Simulation summary

compound  space group  system  method  largest long-lived d-shell local moment in the paramagnetic state [Bohr magnetons]  max. instantaneous d moment [Bohr magnetons]
Co$_3$Pt$_2$Cu$_3$  No. 47  neutral V$_{\mathrm{Pt}}$ defect (next to 4 Co and 8 Cu), 32-atom simulation cell  PBEsol+DMFT  1.633  1.866